{"compound": "Ba2MnCrO6", "space_group": "P4/mmm", "method": "PBEsol", "remark": "not the ground state", "net spin moment [μB per atom]": 0.50}
{"compound": "Sc2AlN3", "space_group": "P-3m1", "method": "PBEsol", "electron band mass [m_0]": 0.30}
{"compound": "Sc2InN3", "space_group": "P-3m1", "method": "r2SCAN", "energy difference ΔE with respect to the C2/m arrangement having 50% dissimilar-atom pairs [meV atom⁻¹]": -9.497}
{"compound": "BiI2", "space_group": "I4/mmm", "method": "LDA", "near-Fermi-level density of states (DOS, window half-width ≈ 0.2 eV) [states/eV per atom]": 0.584, "Fermi-surface average of vF [10⁵ m/s]": 5.344}
{"compound": "Nb2CrN3", "space_group": "Immm", "system": "at 3 GPa", "method": "PBEsol", "cell volume per atom [Å^3/atom]": 9.8}
{"compound": "LiBiSn2O6", "space_group": "R3", "method": "SCAN", "mh* (harmonic average over directions) [m_0]": 1.775}
{"compound": "Cd3Zn3STe5", "space_group": "Cm", "method": "PET-OMAD-S (machine-learned potential)", "enthalpy of formation [eV/atom]": -0.41}
{"compound": "MgHg3Ge2Se8", "space_group": "C2", "method": "PBEsol+D3(BJ)", "electron band mass [m_0]": 0.06}
{"compound": "AgGaSeTe", "space_group": "P3m1", "method": "PBE+D3(BJ)", "enthalpy of formation [eV/atom]": 0.02}
{"compound": "Cs2CuAsBr6", "space_group": "P4/mmm", "system": "at 6 GPa", "method": "PBEsol", "(V − V0)/V0 [%]": -12.82}
{"compound": "Hf3Ti4N7", "space_group": "Immm", "method": "r2SCAN", "near-Fermi-level density of states (DOS, window half-width ≈ 0.4 eV) [states/eV per atom]": 0.371}
{"compound": "Heusler MnNi2Sn", "method": "r2SCAN", "near-Fermi-level density of states (DOS, window half-width ≈ 0.2 eV) [states/eV per atom]": 0.524, "Fermi-surface average of vF [10⁵ m/s]": 5.653, "DOS spin polarization near EF [%]": -25.59, "GH [GPa]": 46.85, "VRH Young's modulus [GPa]": 127.5, "elastic modulus C11 [GPa]": 173.1}
{"compound": "CuSn3", "space_group": "P4/mmm", "method": "PBEsol", "density ρ [g/cm3]": 7.860, "average distance from each atom to its closest neighbor [Å]": 2.943, "cell parameter a [Å]": 3.221, "c-axis lattice parameter [Å]": 8.548, "average distance from the Sn site to its 12 nearest neighbors [Å]": 3.230}
{"compound": "MnFePd3Ni3", "space_group": "Pmmm", "system": "+2.4% uniaxial strain along [010], other dimensions held", "method": "PBEsol", "near-Fermi-level density of states (DOS, window half-width ≈ 0.2 eV) [states/eV per atom]": 0.689, "DOS spin polarization near EF [%]": -41.36, "highest spin magnetic moment among all atomic sites [μB]": 3.698, "strain energy [meV atom⁻¹]": 5.983, "uniaxial stress (tension positive) [GPa]": 6.281}
{"compound": "Zn3SSe2", "space_group": "Cmc21", "system": "-1.5% biaxial strain in the (100) plane", "method": "GLLB-SC", "calculated Eg [eV]": 2.84}
{"compound": "PbC3", "space_group": "P-4m2", "system": "on the lattice of GeC3", "method": "PET-OMAD-S (machine-learned potential)", "bulk modulus B [GPa]": 469}
{"compound": "fcc Ni", "experimental value": "C11 = 245 GPa (single crystal, 300 K), C12 = 152 GPa (single crystal, 298 K), Poisson's ratio = 0.31 (fcc, 298 K), longitudinal speed of sound = 6040 m/s (298 K)", "method": "PBEsol", "remark": "doubtful", "elastic modulus C11 [GPa]": 312.5, "elastic modulus C12 [GPa]": 184.0, "νH": 0.298, "polycrystalline P-wave velocity [km/s]": 6.258}
{"compound": "beta-MoGe2", "system": "+1.2% shear strain between [100] and [001]", "experimental value": "unstrained MoGe2 (phase not stated): band gap = 0 eV (metallic, no gap)", "method": "PBE", "calculated Eg [eV]": 0.00}
{"compound": "ordered Sn0.2Si0.8C", "space_group": "I-4m2", "method": "LDA", "remark": "doubtful", "mh* (harmonic average over directions) [m_0]": 0.547}
{"compound": "ordered Mg0.5Zn0.5O", "space_group": "P3m1", "system": "at 8 GPa", "method": "PW91", "cell volume per atom [Å^3/atom]": 11.6}
{"compound": "CuInAsCl", "space_group": "I212121", "system": "-1% biaxial strain in the (100) plane", "method": "PBEsol", "cell parameter a [Å]": 5.916, "cell parameter along the b axis [Å]": 6.036, "c-axis lattice parameter [Å]": 10.71, "density ρ [g/cm3]": 5.013, "average distance from each atom to its closest neighbor [Å]": 2.406, "min. Cu–1NN distance [Å]": 2.322}
{"compound": "ZrFeP", "space_group": "Pnma", "method": "PBE", "enthalpy of formation [eV/atom]": -1.09}
{"compound": "Sc2YN3", "space_group": "P-3m1", "method": "PBEsol", "density ρ [g/cm3]": 5.021, "average distance from each atom to its closest neighbor [Å]": 2.285, "cell parameter a [Å]": 3.253, "c-axis lattice parameter [Å]": 7.968, "average distance from the Y site to its 6 nearest neighbors [Å]": 2.366}
{"compound": "D019 Ti3Ga", "space_group": "P63/mmc", "system": "+0.75% uniaxial strain along [11-20]", "method": "r2SCAN", "strain energy [meV atom⁻¹]": 0.260, "uniaxial stress (tension positive) [GPa]": 0.850}
{"compound": "Cu2CN2", "space_group": "I4/mmm", "system": "-2.25% biaxial strain in the (100) plane, other dimensions held", "method": "vdW-DF-cx", "strain energy [meV atom⁻¹]": 10.69, "⟨σ∥⟩ (tension positive) [GPa]": -6.642}
{"compound": "antifluorite Rb2Se", "system": "+2.4% biaxial strain in the (110) plane, other dimensions held", "method": "PBE", "strain energy [meV atom⁻¹]": 4.603, "⟨σ∥⟩ (tension positive) [GPa]": 0.680}
{"compound": "Ga2Te3", "system": "atomically thin sheet, on the lattice of In2Te3", "method": "HSE06", "calculated Eg [eV]": 0.00}
{"compound": "CsO3Cl", "space_group": "Pmn21", "system": "+1.5% biaxial strain in the (100) plane", "method": "LDA", "strain energy [meV atom⁻¹]": 1.242, "⟨σ∥⟩ (tension positive) [GPa]": 0.737}
{"compound": "WRe2O9", "space_group": "P4/mmm", "method": "PBEsol", "cell volume per atom [Å^3/atom]": 13.5}
{"compound": "In4Ga2P3As3", "space_group": "Cm", "method": "PBEsol", "cell volume per atom [Å^3/atom]": 24.9}
{"compound": "SnGe6SeTe6", "space_group": "Cm", "system": "+1.5% uniaxial strain along [100]", "method": "PBEsol", "calculated Eg [eV]": 0.39}
{"compound": "LiZn3B", "space_group": "P6/mmm", "system": "at 6 GPa", "method": "PBE", "near-Fermi-level density of states (DOS, window half-width ≈ 0.2 eV) [states/eV per atom]": 0.238}